First-principles data

According to a mean-field microkinetic model on rev-vdW-DF2 (worse than guessing on published processes), thermal atomic layer deposition of rhodium on Rh(111) with rhodium acetylacetonate (Rh(acac)3) followed by HI and then H$_2$ (doses: 10 Pa for 2 s then 100 Pa for 10 s then 100 Pa for 10 s, with 5 s purges, acac: acetylacetonate) (remark: this model missed its lab check; the model has no sink for the precursor's carbon, so any that stays limits growth; no growth of Rh; that may be false, as this functional puts deposition too far uphill; not yet steady) has a net areal density of Rh atoms added per cycle at 100 °C of 0.0050 atoms/nm².